Simulation summary

crystal  symmetry  system  theory  remark  result
AlGaMg3N4  No. 9  V_Mg[0] center (site 1 of 3), 36-site supercell, all Δμ = 0 relative to the elemental phases  BEEF-vdW  doubtful: it includes the strain energy of another functional's geometry  E_form 3.34 eV
Ge2Pt2Zn  No. 164  -  r2SCAN+SOC  -  average DOS within approximately ±0.2 eV of the Fermi level 0.393 states/eV per atom
Sn2Ti5Zr  No. 25  -  vdW-DF-cx  doubtful: it includes the strain energy of another functional's geometry  ΔE_f -0.30 eV per atom
TiMnRh2  P4/mmm  -  PBEsol  -  average DOS within approximately ±0.4 eV of the Fermi level 0.511 states/eV per atom; degree of spin polarisation around E_F 4.83 %; largest single-site spin moment (m_max) 3.833 Bohr magnetons